With HSE06 on r2SCAN geometries, we obtain for a Zn atom (bonded to 4 O; 2.99 Å from the defect) at interstitial H (charge -1; as a hydroxyl; nearest metals Zn at 2.4 Å, Zn at 2.4 Å, Zn at 2.4 Å, Zn at 2.9 Å and Zn at 3.0 Å) in InGaZnO4 (amorphous) (remark: such values missed their lab check; a learned potential made the glass; metals trap two of the electrons, and in HSE06 such forms are almost never as stable as charge +1; includes a lasting rearrangement of the glass) a nuclear quadrupole coupling constant C_Q of ⁶⁷Zn of 25.9 MHz.